Computed values

formula & space group & case & method & result \\
\hline
tetragonal Cd2 Cs2 Te3 & I4/m & - & r²SCAN+rVV10 & formation energy -0.80 eV per atom \\
SrPt2Al & R-3m & (10-14) surface & DFT-PBEsol & work function 3.97 eV \\
triclinic Al2 Fe3 Si3 & P-1 & - & DFT-r2SCAN & density 5.31 g/cm³; energy above competing phases -14 meV/atom; cohesive energy 4.69 eV/atom \\
tetragonal Rh5 Si2 Sn1 & I4/mcm & - & DFT-PBEsol & bulk modulus 197 GPa \\
triclinic Hg1 O3 V1 & P-1 & carriers: holes & DFT-HSE06 & hole mass in HSE06, in the lightest direction 0.39 mₑ; hole mass in HSE06, in the heaviest direction 3.18 mₑ; assured density-of-states mass of the holes in HSE06 1.22 mₑ; complexity factor of the holes in HSE06 1.6; assured complexity factor of the holes in HSE06 1.6; least vertical distance from the holes' band to the next, near its edge, in HSE06 1.23 eV \\
orthorhombic Co2 Fe1 Ni3 Pt3 & Imm2 & - & DFT-r2SCAN & calculated band gap 0.00 eV \\
HgTe9 & C2 & - & r²SCAN+rVV10 & magnetic moment 0.00 μB per atom \\
tetragonal As4 Cd1 Ga2 Sn1 & I-42m & - & DFT-HSE06 & calculated least direct gap 0.63 eV \\